## MnNiZn6 (I4/mmm), at 6 GPa
MGGAC results
D(E) averaged from about 0.4 eV below to about 0.4 eV above EF: 0.315 states/eV per atom
largest local magnetic moment (spin contribution): 3.369 μB

## Sn2VS3Te3 (P3m1)
rev-vdW-DF2 results
net magnetization: 0.15 μB per atom

## hexagonal CaCdPH (P6_3mc, No. 186)
AK13 results
hole effective mass (harmonic mean over directions): 1.815 mₑ

## Cd3SnSeTe3 (R3m)
MACE-MPA-0 (machine-learned potential) results
wavenumber of the lowest-lying optical phonon at the Brillouin zone centre (negative if imaginary): 16.46 1/cm

## cubic Sc2Pd6B (Fm-3m, No. 225)
DFT (PBEsol) results
D(E) averaged from about 0.2 eV below to about 0.2 eV above EF: 0.707 states/eV per atom

## monoclinic In3Al2P5 (C2/m, No. 12), -1.2% biaxial strain parallel to (001)
r2SCAN meta-GGA results
average volume per atom: 18.6 Å3/atom

## V3InN (Cmcm)
MACE-MPA-0 (machine-learned potential) results
remark: without LO-TO splitting
ω_max(Γ): 600 1/cm

## cubic Pb2AlNbO6 (Fm-3m, No. 225), -1.2% [110] uniaxial strain
DD-RSH-CAM results
theoretical lowest direct band-gap energy E_dir: 4.784 eV

## Ca4NiS6 (R-3c)
r2SCAN meta-GGA results
me*: 0.40 mₑ

## tetragonal Li2TlAsS4 (I-42m, No. 121), +1% biaxial strain parallel to (100)
HSE06 hybrid DFT results
strong-absorption onset (α = 10 μm⁻¹): 3.715 eV
R(589 nm): 17.02 %
refractive index at a wavelength of 589 nm: 2.404
imaginary part of the refractive index at 589 nm: 0.000
refractive index at a wavelength of 193 nm: 2.291
imaginary part of the refractive index at 193 nm: 1.251

## trigonal GaAl5P5As (P3m1, No. 156)
r2SCAN meta-GGA results
hole effective mass (harmonic mean over directions): 0.394 mₑ

## Pt2Al (Pnma), +1.5% biaxial strain in the (100) plane
r2SCAN meta-GGA results
a: 5.337 Å
cell length b: 4.137 Å
lattice parameter c: 8.060 Å
mass density: 15.57 g cm⁻³
average nearest-neighbor distance ⟨dNN⟩: 2.546 Å
minimum first-shell distance around Al: 2.546 Å